First-principles data

HSE06 (relaxed in HSE06) run on H interstitial in 4:1:1 (In:Sn:Zn) amorphous In-Sn-Zn oxide, number of atoms: 150, sample index: 2, Fermi level: CBM, reference: ½H2 (remark: a learned potential made the glass; not checked against measurements; includes a lasting rearrangement of the glass) finished: formation energy of a hydroxyl with two nearby trapped electrons at the most stable site in charge state -1 = 0.52 eV